| Compound | Case | Method | Remark | Lowest-energy removal cost among the sites examined, any ligands taken off the surface [eV] |
|---|---|---|---|---|
| initially bare Si0.5Ge0.5(100)-p(2×2) with buckled dimers after adsorption of 8.2 H per nm² | removal of one surface atom as SiH4(g), 1.23 nm² cell | HSE06//r2SCAN+rVV10 | not checked against measurements; a rebuilt layer, which a real surface needn't reach; an upper bound; one random arrangement of the alloy | 3.88 |
| fluorinated anatase TiO2 (001) surface bearing 4.7 terminal F/nm², after 1.6 O/nm² were each substituted by 2 F | removal of one surface atom as TiF4(g), 1.28 nm² cell | r2SCAN+rVV10 | not checked against measurements; a rebuilt layer, which a real surface needn't reach; an upper bound | 5.03 |
| H adsorbed on clean Au(100), coverage 11.9 nm⁻² | removal of one surface atom as Au(g), 1.34 nm² cell | rev-vdW-DF2//r2SCAN+rVV10 | not checked against measurements; an upper bound | 4.00 |
| α-quartz SiO2(10-10) with 7.6 vicinal silanols per nm², after adsorbing 1.5 HF per nm² | removal of one surface atom as H2O(g), 1.31 nm² cell | rev-vdW-DF2//r2SCAN+rVV10 | not checked against measurements; an upper bound | 0.56 |
| H-terminated Ge(100)-(2×1), one H per dimer atom, with 1.6 HF per nm² adsorbed | removal of one surface atom as GeF2(g), 1.28 nm² cell | HSE06//r2SCAN+rVV10 | not checked against measurements; a rebuilt layer, which a real surface needn't reach; an upper bound | 2.22 |
| S adsorbed on clean Ir(100), coverage 13.6 nm⁻² | removal of one surface atom as Ir(g), 1.18 nm² cell | RPBE//r2SCAN+rVV10 | not checked against measurements; a rebuilt layer, which a real surface needn't reach; an upper bound | 6.33 |
| I/ZrN(100) with 4.8 I atoms nm⁻² adsorbed on the originally clean surface | removal of one surface atom as ZrI4(g), 0.84 nm² cell | r2SCAN+rVV10 | not checked against measurements; an upper bound | 7.29 |
| fluorinated wurtzite-phase ZnO(10-10) in a rearranged configuration with surface fluorine, at an adsorbed HF loading of 4.5/nm² | removal of one surface atom as ZnF2(g), 1.34 nm² cell | rev-vdW-DF2//r2SCAN+rVV10 | not checked against measurements; a rebuilt layer, which a real surface needn't reach; an upper bound | 2.57 |
| diamond(111), with one H on each top C atom, after replacing 18.3 H per nm² by Cl | removal of one surface atom as CCl(g), 0.88 nm² cell | HSE06//r2SCAN+rVV10 | not checked against measurements; a rebuilt layer, which a real surface needn't reach; an upper bound | 10.75 |
| AlN(0001) with 75% of the surface Al atoms terminated by OH and 25% by H2O, after adsorption of 4.0 HCl/nm² | removal of one surface atom as AlCl3(g), 1.00 nm² cell | RPBE//r2SCAN+rVV10 | not checked against measurements; a rebuilt layer, which a real surface needn't reach; an upper bound; the polar slab has an unscreened field; the starting surface has a lower form | 2.21 |
| initially clean Si(111)-(2×2) adatom–rest-atom surface after adsorption of 3.9 I atoms per nm² | removal of one surface atom as SiI(g), 1.53 nm² cell | rev-vdW-DF2//r2SCAN+rVV10 | not checked against measurements; a rebuilt layer, which a real surface needn't reach; an upper bound | 4.68 |
| GaN(0001) with 75% of the surface Ga atoms terminated by NH2 and 25% by NH3, after adsorption of 1.9 HCl/nm² | removal of one surface atom as NH3(g), 1.05 nm² cell | r2SCAN+rVV10 | not checked against measurements; a rebuilt layer, which a real surface needn't reach; an upper bound; the polar slab has an unscreened field | 0.50 |
| MgO(111) fluorinated to 13.1 bridging F per nm², then loaded with 8.7 adsorbed HF per nm² | removal of one surface atom as MgF2(g), 0.92 nm² cell | r2SCAN+rVV10 | not checked against measurements; a rebuilt layer, which a real surface needn't reach; an upper bound | 5.17 |
| 4H-SiC(0001) with one H per top Si atom, after an uptake of 6.1 HF nm⁻² | removal of one surface atom as SiHF2(g), 0.98 nm² cell | RPBE//r2SCAN+rVV10 | not checked against measurements; a rebuilt layer, which a real surface needn't reach; an upper bound; on the hexagonally stacked one of this polytype's two terraces | 2.33 |
| fluorinated (111) surface of bixbyite Y2O3 with 3.1 bridging F atoms per nm², following adsorption of 4.1 HF per nm² | removal of one surface atom as YF3(g), 1.94 nm² cell | HSE06//r2SCAN+rVV10 | not checked against measurements; a rebuilt layer, which a real surface needn't reach; an upper bound | 6.01 |
| F adsorbed on clean Cu(100), coverage 11.8 nm⁻² | removal of one surface atom as CuF(g), 1.01 nm² cell | rev-vdW-DF2//r2SCAN+rVV10 | not checked against measurements; a rebuilt layer, which a real surface needn't reach; an upper bound | 2.78 |